Calculated properties

InGaZnO₄ with an amorphous structure, Zn atom (bonded to 5 O; 2.49 Å from the defect) at interstitial H (charge +1; as a hydroxyl; nearest metals Ga at 2.3 Å, Zn at 2.5 Å, Zn at 2.5 Å, In at 2.6 Å and Zn at 2.7 Å)
functional: LAK on r2SCAN geometries
remark: such values missed their lab check; a learned potential made the glass
quadrupole coupling C_Q of ⁶⁷Zn: 23.1 MHz

amorphous In-Ga-Zn oxide (In:Ga:Zn = 1:1:2), Zn atom (bonded to 5 O; to 4 O without the defect; 2.47 Å from the defect) at interstitial H (charge +1; as a hydroxyl; nearest metals Zn at 2.2 Å, Zn at 2.4 Å, Zn at 2.5 Å, Ga at 2.5 Å and In at 2.7 Å)
functional: HSE06 on r2SCAN geometries
remark: such values missed their lab check; a learned potential made the glass; the sign means little, as η is near 1
quadrupole coupling C_Q of ⁶⁷Zn: 21.4 MHz

amorphous In-Zn oxide (In:Zn = 1:3), Zn atom (bonded to 3 O; to 4 O without the defect; 1.63 Å from the defect) at an O vacancy (charge 0; the missing O was bonded to 2 In and 2 Zn; nearest metals Zn at 1.6 Å, Zn at 1.8 Å, In at 1.9 Å, In at 2.8 Å and Zn at 2.9 Å)
functional: HSE06 on r2SCAN geometries
remark: such values missed their lab check; a learned potential made the glass
quadrupole coupling C_Q of ⁶⁷Zn: -12.9 MHz

amorphous mixed oxide of indium, gallium and zinc in the atomic proportions 1:3:6, Zn atom (bonded to 5 O; 3.81 Å from the defect) at an O vacancy holding one H (charge -1; as H on metal; the missing O was bonded to 2 Ga and 1 Zn; nearest metals Ga at 1.8 Å, Zn at 2.0 Å, Ga at 2.4 Å, Zn at 2.5 Å and Zn at 3.1 Å)
functional: HSE06 on r2SCAN geometries
remark: such values missed their lab check; a learned potential made the glass; it may ionize in a larger cell; metals trap two of the electrons, and in HSE06 such forms are almost never as stable as charge +1
quadrupole coupling C_Q of ⁶⁷Zn: 20.4 MHz